{"formula": "InTiHfN", "sg": "P-3m1", "case": "neutral Ti-on-In antisite (Ti_In), 32-atom cell, chemical potentials of the pure elements", "xc": "PET-MAD-S 1.6 (machine-learned potential)", "defect formation energy [eV]": 0.89}
{"formula": "ZrHgS2", "sg": "R-3m", "case": "neutral Hg-on-Zr antisite, 28-atom cell, from the pure elements", "xc": "DFT (PBEsol)", "remark": "doubtful", "defect formation energy [eV]": 4.57}
{"formula": "Nb4Ba3O12", "sg": "Im-3m", "case": "neutral Nb-site vacancy (V_Nb), 38-atom cell, chemical potentials of the pure elements", "xc": "DFT (PBEsol)", "defect formation energy [eV]": 7.92}
{"formula": "CuAuV4C2", "sg": "P-6m2", "case": "neutral vanadium-site vacancy (v_V) (site 2 of 2), 32-atom cell, chemical potentials of the pure elements", "xc": "hybrid DFT (HSE06)", "remark": "doubtful: it includes the strain energy of another functional's geometry", "defect formation energy [eV]": 3.68}
{"formula": "Pt4Y2Ge3Si", "sg": "P-4m2", "case": "neutral Si-on-Pt antisite (Si_Pt) (site 2 of 3), 30-atom cell, chemical potentials of the pure elements", "xc": "DFT (PBEsol)", "defect formation energy [eV]": 0.89}
{"formula": "ZrHfCGe", "sg": "P-6m2", "case": "neutral Zr-on-Hf antisite (Zr_Hf), 32-atom cell, chemical potentials of the pure elements", "xc": "hybrid DFT (HSE06)", "remark": "doubtful: it includes the strain energy of another functional's geometry", "defect formation energy [eV]": -0.08}
{"formula": "CoBaO3", "sg": "R-3m", "case": "neutral O self-interstitial (O_i), 30-atom cell, chemical potentials of the pure elements", "xc": "DFT (PBEsol)", "defect formation energy [eV]": 1.22}
{"formula": "Al2InSc4N7", "sg": "Cm", "case": "neutral In-on-Sc antisite (In_Sc) (site 1 of 4), 42-atom cell, chemical potentials of the pure elements", "xc": "PET-OMat-S (machine-learned potential)", "defect formation energy [eV]": 4.76}